Calculated properties

the gas-phase reaction TaCl4(NEtMe) → TaCl4(NHMe) + C2H4 was studied in ωB97M-V//PBE0-D3(BJ) (remark: not checked against measurements), where its Gibbs free energy change of the reaction at 500 K and 1 bar equals 2 kJ/mol and its Gibbs free energy change of the reaction at 700 K and 1 bar equals -31 kJ/mol.
gaseous InMe(CF3) (name: methyl(trifluoromethyl)indium) was studied in binary-encounter-Bethe (BEB) theory on G0W0 levels//ωB97X-D3(BJ) (remark: not checked against measurements), where its electron-impact TICS at 8 eV equals 0.00123 Å², its electron-impact TICS at 10 eV equals 0.256 Å², its electron-impact TICS at 12 eV equals 0.659 Å², its electron-impact TICS at 15 eV equals 1.41 Å², its electron-impact TICS at 20 eV equals 3.55 Å² and its electron-impact TICS at 30 eV equals 7.26 Å².
Within r²SCAN+rVV10, a C atom (bonded to 3 H and N; one of 8 alike) of intact adsorbed Hf(NMe2)4 on bare β-Ga2O3(010) (coverage 0.73 per nm²) (remark: the surface is metastable, as it has a lower form; partly dissociated, with a bond stretched by over 18%; a bond of the surface opens) is found to have a shortest C-H bond distance of 1.09 Å, a maximum bond distance r_max(C–H) of 1.10 Å, a bond distance R(C–N) of 1.49 Å and a vertical position with respect to the top non-H surface atom prior to adsorption of 2.2 Å.
An O atom (bonded to 1 In, 2 Ga and 1 Zn; 2.67 Å from the defect) at an O vacancy (charge 0; the missing O was bonded to 1 In, 1 Ga and 2 Zn; nearest metals Ga at 1.5 Å, Zn at 1.7 Å, Zn at 2.1 Å, In at 2.4 Å and Zn at 3.4 Å) in non-crystalline In–Ga–Zn oxide with [In]:[Ga]:[Zn] = 4:2:3 was studied in HSE06 on r²SCAN geometries (remark: such values missed their lab check; a learned potential made the glass; the sign means little, as η is near 1), where its ¹⁷O C_Q equals 4.20 MHz.